diniobium nitride (space group No. 162), solute Ti atoms, chemical-potential range limited by precipitation of the pure elements or by vacancies forming spontaneously, without other compounds as competing phases
functional: RPBE on r²SCAN geometries
remark: the same calculation in r2SCAN missed its lab check
activation energy for Nb-vacancy-mediated diffusion at equilibrium under Nb-rich conditions, referenced to the most stable site: 5.66 eV
equilibrium activation energy for diffusion by the Nb vacancy mechanism, relative to its most stable site (N-rich limit): 4.44 eV